1. Mo2Se3S, isolated sheet: GGA-PBE (remark: doubtful: it includes the strain energy of another functional's geometry) E_mix (reference: MoS2 and MoSe2 sheets of the same type) 1.794 meV/atom
2. Mo3Se5S, isolated sheet: PET-OMat-S (machine-learned potential) (remark: doubtful: the cell and its end members may not have kept one structure) E_mix (reference: MoS2 and MoSe2 sheets of the same type) 0.465 meV/atom